First-principles data

## hydroxylated monoclinic HfO2(-111), with 2.3 terminal OH and 2.3 bridging OH per nm², Cl atom (bonded to Nb; Cl-Nb 2.33 Å) of intact adsorbed NbCl5, coverage 0.76 per nm²
r2SCAN ΔSCF on r2SCAN+rVV10 geometries results
remark: its lab check passed, but had no case like this; a bond of the surface opens
Cl 2p3/2 core-level binding energy (CLBE, from the surface's pre-adsorption vacuum level, aligned to one measured peak): 203.55 eV